1. reconstructed, unterminated β-Si3N4(0001) slab, recoil ejection of Si from the surface, kick along the outward normal to the Si atom, which has 4 Si-N bonds to the surface and lies 0.61 Å below the highest atom, 1.50 nm² cell at 0 K: r²SCAN molecular dynamics (remark: not checked against measurements; a weaker kick sends it skimming sideways, and might free it in the end; from the kinematics of one elastic head-on hit from behind, so not a sputtering threshold) minimum He ion energy needed to transfer the threshold recoil energy 44.1 eV, minimum Ne ion energy needed to transfer the threshold recoil energy 19.8 eV, minimum Ar ion energy needed to transfer the threshold recoil energy 19.9 eV, minimum Kr ion energy needed to transfer the threshold recoil energy 25.6 eV, minimum Xe ion energy needed to transfer the threshold recoil energy 33.2 eV, electron energy E_e required to produce the threshold recoil in a head-on elastic collision 205 keV
2. aminated monoclinic HfO2(001), with 3.8 bridging NH2 and 3.8 bridging OH per nm², then modified (added HCl: 0.9 per nm²), recoil ejection of Cl from the surface, kick along the outward normal to the Cl atom, which has 1 Cl-Hf bond to the surface and lies 0.25 Å below the highest atom, 1.06 nm² cell at 0 K: r²SCAN molecular dynamics (remark: not checked against measurements; it probably comes clear as an ion, and the cost of making it neutral is counted; from the kinematics of one elastic head-on hit from behind, so not a sputtering threshold) minimum He ion energy needed to transfer the threshold recoil energy 16.6 eV, minimum Ne ion energy needed to transfer the threshold recoil energy 6.54 eV, minimum Ar ion energy needed to transfer the threshold recoil energy 6.07 eV, minimum Kr ion energy needed to transfer the threshold recoil energy 7.24 eV, minimum Xe ion energy needed to transfer the threshold recoil energy 9.03 eV, electron energy E_e required to produce the threshold recoil in a head-on elastic collision 89.8 keV
3. initially clean Al(110) with 8.9 F atoms added per nm², recoil ejection of F from the surface, kick along the outward normal to the F atom, which has 1 F-Al bond to the surface and is outermost, 0.90 nm² cell at 0 K: r²SCAN molecular dynamics (remark: this method missed its lab check on differences between elements' cohesive energies; from the kinematics of one elastic head-on hit from behind, so not a sputtering threshold) minimum He ion energy needed to transfer the threshold recoil energy 14.5 eV, minimum Ne ion energy needed to transfer the threshold recoil energy 8.37 eV, minimum Ar ion energy needed to transfer the threshold recoil energy 9.57 eV, minimum Kr ion energy needed to transfer the threshold recoil energy 13.9 eV, minimum Xe ion energy needed to transfer the threshold recoil energy 18.9 eV, electron energy E_e required to produce the threshold recoil in a head-on elastic collision 67.9 keV
4. initially clean Cu(111) with 9.1 O atoms added per nm², recoil ejection of Cu from the surface, kick along the outward normal to the Cu atom, which has 6 Cu-Cu and 2 Cu-O bonds to the surface and lies 0.75 Å below the highest atom, 0.66 nm² cell at 0 K: r²SCAN molecular dynamics (remark: this method missed its lab check on differences between elements' cohesive energies; may be off, as the trajectory didn't conserve energy well; from the kinematics of one elastic head-on hit from behind, so not a sputtering threshold) minimum He ion energy needed to transfer the threshold recoil energy 34.1 eV, minimum Ne ion energy needed to transfer the threshold recoil energy 10.4 eV, minimum Ar ion energy needed to transfer the threshold recoil energy 8.03 eV, minimum Kr ion energy needed to transfer the threshold recoil energy 7.76 eV, minimum Xe ion energy needed to transfer the threshold recoil energy 8.66 eV, electron energy E_e required to produce the threshold recoil in a head-on elastic collision 186 keV